Crystal & Space group & Functional & Total magnetic moment per atom [μB per atom] \\
\hline
Pb$_{2}$CoTeO$_{6}$ & #148 & r²SCAN & 0.3 \\
FeCo$_{3}$Al$_{4}$ & #123 & r²SCAN & 0.0 \\